DFT results

r²SCAN+rVV10 run on polar orthorhombic (Pca21) Hf0.5Zr0.5O2 with Y on 6.25% of the cation sites and W on 3.12% of the cation sites, stress-free, one quasi-random Zr15Hf14Y2WO64 cell, single domain, axis 1 the long one and 3 along the polarization as counted from fluorite (remark: not checked against measurements) finished: stiffness matrix element C11 = 367 GPa, stiffness matrix element C22 = 387 GPa, stiffness matrix element C33 = 377 GPa, stiffness matrix element C23 = 126 GPa, stiffness matrix element C13 = 110 GPa, stiffness matrix element C12 = 142 GPa
r²SCAN+rVV10 run on ZrO2:(Ge,Ti) in the polar Pca2₁ phase, on 6.25% and 6.25% of cation sites respectively, zero stress, single Zr28Ge2Ti2O64 SQS, single domain, axis 1 ∥ long axis, axis 3 ∥ P (fluorite reference) (remark: not checked against measurements; the polar phase is strongly distorted) finished: stiffness matrix element C11 = 263 GPa, stiffness matrix element C22 = 383 GPa, stiffness matrix element C33 = 376 GPa, stiffness matrix element C23 = 139 GPa, stiffness matrix element C13 = 81 GPa, stiffness matrix element C12 = 122 GPa
DFT-r2SCAN run on Pca2₁ HfO2 with 18.8% Tb on cation sites, compensated by vacancies on 4.69% of O sites, zero stress, single Hf26Tb6O61 SQS, single domain, axis 1 ∥ long axis, axis 3 ∥ P (fluorite reference) (remark: not checked against measurements; the polar phase is strongly distorted) finished: stiffness matrix element C11 = 359 GPa, stiffness matrix element C22 = 394 GPa, stiffness matrix element C33 = 381 GPa, stiffness matrix element C23 = 130 GPa, stiffness matrix element C13 = 114 GPa, stiffness matrix element C12 = 135 GPa
r²SCAN+rVV10 run on polar o-HfO2 with 12.5% of the cations replaced by Ce, (001) thin film under -2% epitaxial strain, equal biaxial, one Hf28Ce4O64 SQS supercell, single-domain, Cartesian 1 along the longest lattice vector of the polar cell, 3 along +P with fluorite as the zero of polarization (remark: not checked against measurements) finished: stiffness matrix element C11 = 439 GPa, stiffness matrix element C22 = 407 GPa, stiffness matrix element C33 = 427 GPa, stiffness matrix element C23 = 160 GPa, stiffness matrix element C13 = 151 GPa, stiffness matrix element C12 = 196 GPa
DFT-r2SCAN run on Be-Ti co-doped wurtzite AlN with 4.17% Be and 4.17% Ti on the cation sites, unstressed single-domain crystal, disorder represented by a single Al44Be2Ti2N48 quasirandom cell (remark: not checked against measurements) finished: stiffness matrix element C11 = 393 GPa, stiffness matrix element C12 = 138 GPa, stiffness matrix element C13 = 110 GPa, stiffness matrix element C33 = 362 GPa, stiffness matrix element C44 = 120 GPa
r²SCAN+rVV10 run on wurtzite GaN with Li on 8.33% of the cation sites and Zr on 16.7% of the cation sites, stress-free, one quasi-random Ga36Zr8Li4N48 cell, single domain (remark: not checked against measurements) finished: stiffness matrix element C11 = 280 GPa, stiffness matrix element C12 = 126 GPa, stiffness matrix element C13 = 105 GPa, stiffness matrix element C33 = 248 GPa, stiffness matrix element C44 = 75 GPa